amorphous InGaZnO4 of low density (4.75 g/cm³), In atom (with a share of the trapped electrons; neighbours O at 2.15, 2.15 and 2.22 Å; nearest metal Zn at 2.67 Å; 3.53 Å from the defect) at interstitial H (charge -1; as a hydroxyl; nearest metals Zn at 2.4 Å, In at 2.5 Å, Zn at 2.5 Å, Zn at 2.9 Å and Ga at 3.1 Å) by HSE06 on r2SCAN geometries (remark: such values missed their lab check, which had only other elements; a learned potential made the glass; metals trap two of the electrons, and in HSE06 such forms are almost never as stable as charge +1) => quadrupole coupling C_Q of ¹¹⁵In -314 MHz, field-gradient asymmetry η 0.54